When a substitutional Al impurity at the Si site next to a substitutional As impurity at the Si site (Al_Si–As_Si) in α-quartz silica (P3_221) (spin magnetic moments of 1 and 0 μB in charge states +1 and 0, respectively) is calculated with HISS + one-dimensional multiphonon theory with HSE06 coupling (remark: the carrier changes its orbital on the way; from an extrapolated curve; such values missed their lab check badly, and real capture can be far faster), the direct non-radiative multiphonon capture cross-section for holes at 300 K, defect initially in charge state 0 is 4.5e-15 cm².
We ran HISS + one-dimensional multiphonon theory with HSE06 coupling on a substitutional Co impurity at the Sn site (Co_Sn) in rutile tin dioxide (P4_2/mnm) (M_tot = 1 μ_B at q = 0, M_tot = 2 μ_B at q = -1, metastable state at q = -1) (remark: a lower electronic state was found; from an extrapolated curve; such values missed their lab check badly, and real capture can be far faster) and found that its σn(T = 300 K) for direct multiphonon capture of an electron at a defect of charge 0 is 3.8e-19 cm².
We ran r2SCAN + one-dimensional multiphonon theory with HSE06 coupling on a Be-vacancy complex (Be_C–V_C) in carbon (Fd-3m) (spin magnetic moments of 1 and 0 μB in charge states +1 and 0, respectively) (remark: one charge would lose its carrier to a band; such values missed their lab check badly, and real capture can be far faster) and found that its direct non-radiative multiphonon capture cross-section for holes at 300 K, defect initially in charge state 0 is 2.5e-22 cm².
We ran HSE06 + one-dimensional multiphonon theory on a substitutional C impurity at the N site next to interstitial H (C_N–H_i) in beta-silicon nitride (3-fold Si-coordinated N site, mean distance 1.73 Å, total magnetic moment 0 μB for q = +2 and 1 μB for q = +1, metastable configuration for q = +1) (remark: a lower electronic state was found; one charge is never the lowest (negative U); the pair isn't bound at some charges; one vibration describes it poorly; such values missed their lab check badly, and real capture can be far faster) and found that its direct non-radiative multiphonon capture cross-section for holes at 300 K, defect initially in charge state +1 is 2.3e-24 cm², its direct non-radiative multiphonon capture cross-section for holes at 450 K, defect initially in charge state +1 is 4.4e-22 cm² and its Cp (300 K, direct multiphonon capture, defect charge q = +1 before capture) is 2.7e-17 cm³/s.
We ran DD-r2SCAN + one-dimensional multiphonon theory with HSE06 coupling on a substitutional P impurity at the O site (P_O) in β-gallium oxide (C2/m) (on the O site with 4 Ga neighbours at a mean 2.01 Å, and after taking an electron on the O site with 3 Ga neighbours at a mean 1.87 Å, net spin 0 μB at charge +7 and 1 μB at charge +6) (remark: it has rearranged away from the named sites; the same atoms are lower as another defect; one charge is never the lowest (negative U); an unsure charge correction; one vibration describes it poorly; from an extrapolated curve; near or past the s-wave limit, so it only shows fast capture; such values missed their lab check badly, and real capture can be far faster) and found that its σn(T = 300 K) for direct multiphonon capture of an electron at a defect of charge +7 is 2.2e-12 cm².
When a substitutional As impurity at the N site next to a substitutional F impurity at the N site (As_N–F_N) in wurtzite gallium nitride (P6_3mc) (spin magnetic moments of 1 and 0 μB in charge states +1 and 0, respectively) is calculated with HSE06 + one-dimensional multiphonon theory (remark: one charge is never the lowest (negative U); near or past the s-wave limit, so it only shows fast capture; such values missed their lab check badly, and real capture can be far faster), the σn(T = 300 K) for direct multiphonon capture of an electron at a defect of charge +1 is 9.1e-13 cm², the σn(T = 150 K) for direct multiphonon capture of an electron at a defect of charge +1 is 1.7e-12 cm², the σn(T = 450 K) for direct multiphonon capture of an electron at a defect of charge +1 is 6.1e-13 cm², the electron trapping coefficient at 300 K via direct multiphonon emission, trap charge state +1 prior to capture is 2.4e-05 cm³/s and the local Arrhenius activation energy of the electron-capture cross-section σn at about 300 K, trap charge +1 before capture is -0.02 eV.
We ran HISS + one-dimensional multiphonon theory with HSE06 coupling on interstitial N (N_i) in ordered Hf0.5Zr0.5O2 (Pc) (M_tot = 0 μ_B at q = +3, M_tot = 1 μ_B at q = +2, metastable state at q = +2) (remark: the carrier changes its orbital on the way; one vibration describes it poorly; from an extrapolated curve; near or past the s-wave limit, so it only shows fast capture; such values missed their lab check badly, and real capture can be far faster) and found that its σn(T = 300 K) for direct multiphonon capture of an electron at a defect of charge +3 is 2.1e-13 cm².
We ran HSE06 + one-dimensional multiphonon theory on a substitutional Ga impurity at the In site next to a missing In atom (Ga_In–V_In) in bixbyite indium oxide (Ia-3) (on In bonded to 6 O at 2.19 Å on average and In bonded to 6 O at 2.19 Å on average, magnetization 1 μB per cell at charge -2 and 0 μB per cell at charge -3, not the lowest-energy form at charge -3) (remark: one charge is never the lowest (negative U); the carrier changes its orbital on the way; the host also self-traps holes; from an extrapolated curve; other routes probably dominate; such values missed their lab check badly, and real capture can be far faster) and found that its direct non-radiative multiphonon capture cross-section for holes at 300 K, defect initially in charge state -3 is 8.8e-16 cm², its direct non-radiative multiphonon capture cross-section for holes at 150 K, defect initially in charge state -3 is 3.1e-16 cm², its direct non-radiative multiphonon capture cross-section for holes at 450 K, defect initially in charge state -3 is 2.3e-15 cm², its Cp (300 K, direct multiphonon capture, defect charge q = -3 before capture) is 4.6e-09 cm³/s and its Ea(σp) near 300 K, q = -3 before capture is 0.06 eV.
We ran DD-r2SCAN + one-dimensional multiphonon theory with HSE06 coupling on a substitutional Al impurity at the Si site next to a missing C atom (Al_Si–V_C) in 4H-silicon carbide (P6_3mc) (hexagonal (h) Si site and quasicubic (k) C site, spin moment 0 μB (q = -1) and 1 μB (q = -2), metastable at q = -1) (remark: the spin is unsure; a lower electronic state was found; depends on where the coupling is taken; such values missed their lab check badly, and real capture can be far faster) and found that its σn(T = 300 K) for direct multiphonon capture of an electron at a defect of charge -1 is 6.2e-20 cm².
When Al on Ga's site next to a vacancy of Ga in InGaZnO4 (P2/m) (with its cations ordered, net spin 1 μB at charge -2 and 0 μB at charge -3, in a metastable form at charge -3) is calculated with HISS + one-dimensional multiphonon theory with HSE06 coupling (remark: the carrier changes its orbital on the way; from an extrapolated curve; other routes probably dominate; near or past the s-wave limit, so it only shows fast capture; such values missed their lab check badly, and real capture can be far faster), the direct non-radiative multiphonon capture cross-section for holes at 300 K, defect initially in charge state -3 is 2.8e-14 cm².
We ran HISS + one-dimensional multiphonon theory with HSE06 coupling on the Al self-interstitial (Al_i) in corundum (alumina) (M_tot = 0 μ_B at q = -1, M_tot = 1 μ_B at q = -2, metastable state at q = -1) (remark: a lower electronic state was found; other routes probably dominate; such values missed their lab check badly, and real capture can be far faster) and found that its σn(T = 300 K) for direct multiphonon capture of an electron at a defect of charge -1 is 4.6e-22 cm².
We ran r2SCAN + one-dimensional multiphonon theory with HSE06 coupling on a substitutional Ir impurity at the Ti site (Ir_Ti) in rutile titanium dioxide (spin magnetic moments of 1 and 0 μB in charge states 0 and -1, respectively) (remark: depends on the cell's size; the host also self-traps holes; other routes probably dominate; such values missed their lab check badly, and real capture can be far faster) and found that its direct non-radiative multiphonon capture cross-section for holes at 300 K, defect initially in charge state -1 is 1.2e-17 cm².